First-principles data

With PBE, we obtain for Hf3Ti2N5 (C2/m) (-1.5% biaxial strain in the (100) plane) an electronic density of states near the Fermi level (within about 0.2 eV) of 0.386 states/eV per atom, a strain energy of 7.454 meV/atom and an avg. in-plane stress (+ = tension) of -7.459 GPa.
Calculations on cubic Li2AgSn intermetallic (F-43m, no. 216) with PBEsol yield an electronic density of states near the Fermi level (within about 0.2 eV) of 0.260 states/eV per atom and an average band velocity magnitude at E_F of 10.21 10⁵ m/s.